| formula | space group | functional | remark | result |
|---|---|---|---|---|
| Mn2YBiO6 (manganese yttrium bismuth oxide) | R3 | LDA | doubtful: it includes the strain energy of another functional's geometry | energy of formation -2.21 eV per atom |
| MnAu2Ga intermetallic | Fm-3m | HSEsol | - | lowest optical phonon at the zone centre (negative if imaginary) 75.28 cm⁻¹ |